DFT results

When the complex formed by Sc replacing Si and Sc replacing Si in 4H-SiC (4H polytype, charge -1, spin 1/2, on the quasi-cubic site of Si and the quasi-cubic site of Si, about C1 symmetry, nucleus: C with 4 Si at 1.87 to 1.90 Å, 2.85 Å from the atom with the most spin) is calculated with PBEsol on HSE06 geometries, the ¹³C isotropic hyperfine parameter a_iso is 5.09 MHz, the axial component b of the carbon-13 hyperfine tensor (A∥ = a + 2b) is 6.91 MHz and the integrated spin magnetization in the atom's Voronoi volume is 0.061 electrons.
We ran DD-PBE0 on HSE06 geometries on a substitutional Ag impurity in cubic diamond (C) (charge +2, spin 1/2, about C3v symmetry, nucleus: C with 4 C at 1.53 to 1.56 Å, 2.55 Å from the atom with the most spin, mean of 6 alike) and found that its ¹³C isotropic hyperfine parameter a_iso is 5.37 MHz, its axial component b of the carbon-13 hyperfine tensor (A∥ = a + 2b) is 1.33 MHz and its integrated spin magnetization in the atom's Voronoi volume is 0.009 electrons.